First-principles data

1. CHNH adsorbed on the Co (0001) facet: rev-vdW-DF2 smallest bond length between C of the adsorbate and Co of the surface 1.95 Å, smallest bond length between N of the adsorbate and Co of the surface 2.03 Å, intra-adsorbate C–H bond length 1.10 Å, intra-adsorbate C–N bond length 1.38 Å, intra-adsorbate N–H bond length 1.03 Å
2. CHCNCH on the Al/Co-terminated (110) surface of CoAl: rev-vdW-DF2 smallest bond length between C of the adsorbate and Co of the surface 1.93 Å, smallest bond length between C of the adsorbate and Al of the surface 2.07 Å, smallest bond length between N of the adsorbate and Al of the surface 2.44 Å, intra-adsorbate C–H bond length 1.10 Å, d_C–C of the adsorbed species 1.38 Å, longest C–N bond in the adsorbed species 1.38 Å
3. cyclo[CH2CH2CHCHCH] adsorbed on Co/Si-terminated CoSi2(110): rev-vdW-DF2 smallest bond length between C of the adsorbate and Co of the surface 2.17 Å, smallest bond length between C of the adsorbate and Si of the surface 1.94 Å, longest intra-adsorbate C-C bond length 1.55 Å